Formula	Case	Theory	Remark	¹⁷O quadrupole coupling C_Q (eQV_zz/h) [MHz]	Quadrupolar asymmetry parameter ηQ
InGaZnO4 in a low-density amorphous state at 4.75 g/cm³	O atom (bonded to 1 Ga and 3 Zn at 1.84 to 2.07 Å), defect-free, quenched sample 3	r²SCAN	such values missed their lab check; a learned potential made the glass	2.94	0.85